Calculated properties

With r2SCAN meta-GGA, we obtain for monoclinic YMoN3 (No. 15) a volume of 15 Å³ per atom.
Calculations on BeCd3Te3Se (R3m) with r2SCAN-L yield a mean electron mass of 0.13 electron masses.
With GGA-PBEsol, we obtain for the Ni_Co defect (next to 6 Co, 3 Rh and 3 Ru) in trigonal Ru5Rh3Co4 (No. 156) (x_Ni = 25%) a lattice constant a of 2.651 Å, a lattice constant c of 24.75 Å, a mean distance from the doped site to its 12 nearest neighbours of 2.603 Å and a change in volume per atom of 0.135 %.
Calculations on tetragonal LaIr2GeSi (No. 107) with r2SCAN+SOC yield a density of states within about 0.4 eV of the Fermi level of 0.358 states/eV per atom.